First-principles data

[r2SCAN meta-GGA] Y₄Te₄I (space group No. 87), face: (0 0 1): weighted surface energy γ̄ (Wulff shape) = 0.37 J/m², Wulff area fraction of the main facet family = 32 %, Wulff shape flatness = 1, elongation of the equilibrium crystal shape = 1.2, particle sphericity from the Wulff construction = 0.86, nanoparticle formation energy (size 5 nm) = -1.465 eV per atom
[r2SCAN meta-GGA] Li₂Ti₂As₂O (space group No. 139), face: (0 0 1): weighted surface energy γ̄ (Wulff shape) = 0.69 J/m², Wulff area fraction of the main facet family = 54 %, Wulff shape flatness = 2.39, elongation of the equilibrium crystal shape = 1, nanoparticle formation energy (size 5 nm) = -1.360 eV per atom, proportion of the equilibrium crystal habit covered by {001} faces = 54 %
[r2SCAN meta-GGA] AcAlO₃ (space group No. 221): weighted surface energy γ̄ (Wulff shape) = 1.57 J/m², Wulff shape flatness = 1, elongation of the equilibrium crystal shape = 1, particle sphericity from the Wulff construction = 0.97, nanoparticle formation energy (size 5 nm) = -3.457 eV per atom
[r2SCAN meta-GGA] Ti₆GaC₅Sb (space group No. 156): weighted surface energy γ̄ (Wulff shape) = 0.91 J/m², Wulff area fraction of the main facet family = 63 %, Wulff shape flatness = 3.45, elongation of the equilibrium crystal shape = 1, particle sphericity from the Wulff construction = 0.68, nanoparticle formation energy (size 5 nm) = -0.719 eV per atom